Calculated properties

rutile tin dioxide, complex formed by a Sb atom occupying a Sn lattice site and a Zn atom occupying a Sn lattice site, charge +1, spin 1, about C1 symmetry, nucleus: Sn with 6 O at 2.03 to 2.08 Å, 4.68 Å from the atom with the most spin
functional: HSE06 hybrid DFT
remark: the isotropic part lacks core polarization
isotropic ¹¹⁹Sn hyperfine coupling constant A_iso: 12.7 MHz
¹¹⁹Sn dipolar hyperfine coupling T (A∥ = a_iso + 2T): 0.20 MHz